DFT results

- diamond-cubic germanium, (111) face, 16.6 Å slab, dangling bonds saturated with H: r2SCAN ionisation energy 4.56 eV
- ordered Mg₀.₅Zn₀.₅O in P3m1, trigonal, (112̄0) face, slab thickness = 8.2 Å: PBE ionisation energy 5.45 eV
- BiSbTe₂Se in R3m, rhombohedral, nanosheet, 1-layer: r2SCAN+D3(BJ) (remark: doubtful) ionisation energy 5.73 eV
- zinc blende Sn₀.₅Ge₀.₅, (110) face, 10.8 Å slab, dangling bonds saturated with H: PBE ionisation energy 4.43 eV